- Cu5Ni2Ru [C2/m, No. 12]: r2SCAN reflectance at 589 nm 64.22 %, real refractive index (589 nm) 2.571, optical constant k at λ = 589 nm 3.999, real refractive index (193 nm) 1.287, optical constant k at λ = 193 nm 1.938
- LiTiPtGa [P-43m]: PBEsol reflectance at 589 nm 52.54 %, real refractive index (589 nm) 3.907, optical constant k at λ = 589 nm 2.975, real refractive index (193 nm) 1.347, optical constant k at λ = 193 nm 2.288
- ScNiAl2 [Cmcm], +2.4% uniaxial strain along [100]: N12 reflectance at 589 nm 55.09 %, real refractive index (589 nm) 2.876, optical constant k at λ = 589 nm 3.255, real refractive index (193 nm) 1.062, optical constant k at λ = 193 nm 2.420
- SrO (strontium oxide) [P63/mmc, No. 194]: TASK reflectance at 589 nm 7.998 %, real refractive index (589 nm) 1.789, optical constant k at λ = 589 nm 0.000, real refractive index (193 nm) 2.157, optical constant k at λ = 193 nm 0.190; vs expt.: SrO (Fm-3m): refractive index = 1.87 (at 589.3 nm, 293 K)
- Ag3Co2Ru [P3m1, No. 156], cell parameters taken from RuNi3Co2: r2SCAN reflectance at 589 nm 73.44 %, real refractive index (589 nm) 2.446, optical constant k at λ = 589 nm 4.996, real refractive index (193 nm) 1.057, optical constant k at λ = 193 nm 1.764
- PbNiBiF [P4/nmm], +0.75% uniaxial strain along [001]: PBEsol reflectance at 589 nm 49.41 %, real refractive index (589 nm) 2.818, optical constant k at λ = 589 nm 2.776, real refractive index (193 nm) 0.997, optical constant k at λ = 193 nm 1.887
- PbGeO3 (lead metagermanate) [Pmmn, No. 59]: HSE06+BSE reflectance at 589 nm 17.39 %, real refractive index (589 nm) 2.431; vs expt.: PbGeO3 (phase not stated): refractive index = 2.042 (mean index)
- MnNbS4 [P2/m, No. 10]: r2SCAN+D3(BJ) reflectance at 589 nm 39.76 %, real refractive index (589 nm) 3.193, optical constant k at λ = 589 nm 1.902, real refractive index (193 nm) 1.602, optical constant k at λ = 193 nm 1.827
- Ir4NiCu [P3m1], on the lattice of Co4NiCu: PBEsol reflectance at 589 nm 73.14 %, real refractive index (589 nm) 2.759, optical constant k at λ = 589 nm 5.192, real refractive index (193 nm) 1.227, optical constant k at λ = 193 nm 2.562
- Cu2Si2Sr [I4/mmm, No. 139], pressurized to 16 GPa: PBEsol reflectance at 589 nm 43.38 %, real refractive index (589 nm) 2.157, optical constant k at λ = 589 nm 2.296, real refractive index (193 nm) 1.498, optical constant k at λ = 193 nm 1.887
- Al2Hf6Pt [P-62m, No. 189], -0.8% strain applied along the [1-100] axis: PBEsol reflectance at 589 nm 53.43 %, real refractive index (589 nm) 3.984, optical constant k at λ = 589 nm 3.063, real refractive index (193 nm) 1.547, optical constant k at λ = 193 nm 2.048
- NaHSe (sodium hydrogen selenide) [P4/nmm, No. 129], cell parameters taken from NaHS: LC-ωPBE reflectance at 589 nm 5.518 %, real refractive index (589 nm) 1.614, optical constant k at λ = 589 nm 0.000, real refractive index (193 nm) 1.740, optical constant k at λ = 193 nm 0.000
- GeNiOS [P4/nmm, No. 129]: r2SCAN+rVV10 reflectance at 589 nm 36.48 %, real refractive index (589 nm) 2.248, optical constant k at λ = 589 nm 1.899, real refractive index (193 nm) 1.858, optical constant k at λ = 193 nm 0.988
- C3Ge7Si2 [P3m1, No. 156]: OFR2 reflectance at 589 nm 33.33 %, real refractive index (589 nm) 3.700, optical constant k at λ = 589 nm 0.328, real refractive index (193 nm) 1.545, optical constant k at λ = 193 nm 2.887
- Cd3MgSe3Te [Pmm2, No. 25], cell parameters taken from MgPb3Se3Te: N12 (remark: doubtful: a control may not isolate what it is meant to, or may not be quite as described) reflectance at 589 nm 37.79 %, real refractive index (589 nm) 3.832, optical constant k at λ = 589 nm 1.136, real refractive index (193 nm) 1.834, optical constant k at λ = 193 nm 1.861
- CaCoNiSi2 [P42/mmc, No. 131]: PBEsol reflectance at 589 nm 49.40 %, real refractive index (589 nm) 2.216, optical constant k at λ = 589 nm 2.679, real refractive index (193 nm) 1.960, optical constant k at λ = 193 nm 1.782, lowest Γ-point phonon frequency excluding acoustic modes (imaginary reported as negative) 115.8 cm-1
- PtNO2F6 [Cmmm], at 2 GPa: r2SCAN+D3(BJ) reflectance at 589 nm 14.81 %, real refractive index (589 nm) 2.151, optical constant k at λ = 589 nm 0.413, real refractive index (193 nm) 2.166, optical constant k at λ = 193 nm 0.741
- SbSe3Te [P21/m, No. 11], pressurized to 6 GPa: r2SCAN reflectance at 589 nm 53.99 %, real refractive index (589 nm) 4.649, optical constant k at λ = 589 nm 2.917, real refractive index (193 nm) 0.980, optical constant k at λ = 193 nm 1.856
- Al2GaIr2PdTi3 [Amm2, No. 38]: r2SCAN reflectance at 589 nm 54.29 %, real refractive index (589 nm) 3.592, optical constant k at λ = 589 nm 3.216, real refractive index (193 nm) 1.378, optical constant k at λ = 193 nm 2.238
- Ag3Br8Cu [R-3m, No. 166]: r2SCAN reflectance at 589 nm 34.68 %, real refractive index (589 nm) 0.956, optical constant k at λ = 589 nm 1.425, real refractive index (193 nm) 2.148, optical constant k at λ = 193 nm 0.656
- GeO5Sc2Sn [P3m1, No. 156]: r2SCAN+rVV10 reflectance at 589 nm 22.23 %, real refractive index (589 nm) 2.634, optical constant k at λ = 589 nm 0.585, real refractive index (193 nm) 2.116, optical constant k at λ = 193 nm 1.826
- Au4Ba3Ca3Cd [Cm, No. 8]: PBEsol reflectance at 589 nm 58.40 %, real refractive index (589 nm) 1.447, optical constant k at λ = 589 nm 2.815, real refractive index (193 nm) 0.867, optical constant k at λ = 193 nm 1.434
- Na2Cd2GeSn [P-6m2]: PBEsol reflectance at 589 nm 54.91 %, real refractive index (589 nm) 3.511, optical constant k at λ = 589 nm 3.286, real refractive index (193 nm) 0.473, optical constant k at λ = 193 nm 1.641
- BiHg3I3 [Pm, No. 6], -1.5% strain applied along the [010] axis: PBEsol reflectance at 589 nm 35.17 %, real refractive index (589 nm) 3.233, optical constant k at λ = 589 nm 1.425, real refractive index (193 nm) 1.470, optical constant k at λ = 193 nm 1.719